Simulation summary

compound  symmetry  functional  result
HfMo  Imma  DFT-r2SCAN  field gradient Vzz (Hf) -6.37 ×10²¹ V/m²; field gradient's asymmetry (Hf) 0.39; quadrupole coupling size (Hf) 519 MHz; highest NQR line (Hf) 109 MHz; field gradient Vzz (Mo) 2.87 ×10²¹ V/m²; field gradient's asymmetry (Mo) 0.58
CaPt2GaSi  P4/nmm  DFT-r2SCAN  volume 18 Å³/atom
Ti3V2Ga6  Pmmn  DFT-r2SCAN  net moment 0.0 μB/atom
RuCuZn4  Cmmm  DFT-r2SCAN  quadrupole coupling size (Cu) 43.3 MHz; highest NQR line (Cu) 21.7 MHz
C35H33NO4S  P1  r2SCAN+rVV10  field gradient Vzz (N) -11.5 ×10²¹ V/m²; field gradient's asymmetry (N) 0.17; quadrupole coupling size (N) 5.70 MHz; highest NQR line (N) 4.51 MHz; field gradient Vzz (S) 3.76 ×10²¹ V/m²; field gradient's asymmetry (S) 0.01
langasite-type CNGS  -  DFT-r2SCAN  mean Bader charge (Ca) 1.66 e; mean Bader charge (Ga) 1.99 e; mean Bader charge (Nb) 2.90 e; mean Bader charge (Si) 3.30 e; mean Bader charge (O) -1.46 e
Sc2NiOs3  R-3m  DFT-r2SCAN  interband ε2 (0.5 eV) 62; interband ε2 (0.75 eV) 55; interband ε2 (1 eV) 49; interband ε2 (1.25 eV) 46; interband ε2 (1.5 eV) 48; interband ε2 (2 eV) 36
Ba4MnSn3O12  Im-3m  r2SCAN+U  mean Bader charge (Ba) 1.58 e; mean Bader charge (Mn) 2.02 e; mean Bader charge (Sn) 2.58 e; mean Bader charge (O) -1.34 e
CoV5O12  P1  r2SCAN+U  site moments (Co) 2.58 μB
RbNa2PuF6  R3  DFT-r2SCAN  energy of formation -3.4 eV/atom
SrAuScTe3  P21/m  r2SCAN+rVV10  elastic constant (C44) 22.6 GPa; elastic constant (C55) 15.6 GPa; elastic constant (C66) 34.5 GPa; elastic constant (C15) -5.6 GPa; elastic constant (C25) -2.0 GPa; elastic constant (C35) 4.9 GPa
Pt5Ag4  I4/mmm  DFT-r2SCAN  energy of formation 0.0 eV/atom
TlTbS2  R-3m  r2SCAN+rVV10  hole mass (in the ab plane) 0.58 m_e; hole mass (along c) 0.20 m_e
Pd3Bi2P  Cmcm  DFT-r2SCAN  states at the Fermi level per eV per atom of its element (Pd 4d) 0.35; states at the Fermi level per eV per atom of its element (Bi 6s) 0.046; states at the Fermi level per eV per atom of its element (Bi 6p) 0.60; states at the Fermi level per eV per atom of its element (P 3p) 0.59
Ba2CaFeO6  Fm-3m  r2SCAN+U  plasma frequency 1.65 eV; rms Fermi velocity 1.80 ×10⁵ m/s; resistivity times mean free path 34.4 ×10⁻¹⁶ Ω m²; spin polarisation of current -100 %
NpB2O6  C2  r2SCAN+rVV10  mean Bader basin volume (Np) 14.4 Å³; mean Bader basin volume (B) 1.5 Å³; mean Bader basin volume (O) 15.7 Å³
TlAg2AsCl6  R3  r2SCAN+rVV10  calculated least direct gap with spin-orbit coupling 2.64 eV
ScHfRuAl  P4mm  DFT-r2SCAN  resistivity times mean free path along worst axis 49.6 ×10⁻¹⁶ Ω m²
Ti3PdIn4  P4/mmm  DFT-r2SCAN  states at the Fermi level 0.55 per eV per atom
FeRh7  Fm-3m  DFT-r2SCAN  nearest neighbours (Fe–Rh) 2.68 Å; nearest neighbours (Rh–Rh) 2.68 Å
CsCo2PdBr8  R-3  r2SCAN+U+rVV10  other spins edge below the valence band top 0.41 eV; other spins edge above the conduction band bottom 0.25 eV
Sr2ZnFeO6  Fm-3m  r2SCAN+U  bulk modulus 138 GPa
CsTl4Cl5  Immm  r2SCAN+rVV10  electron mass (along b) 0.45 m_e; electron mass (along a) 0.47 m_e; electron mass (along c) 0.87 m_e
C6H12N2O7P2  P-1  r2SCAN+rVV10  bulk modulus 29 GPa